Calculated properties

1. monoclinic Na4MnNiCl8 [P2/m, No. 10]: revPBE (remark: doubtful: it includes the strain energy of another functional's geometry) energy of mixing from Na2MnCl4 and Na2NiCl4 in the Pbam structure 1.004 meV/atom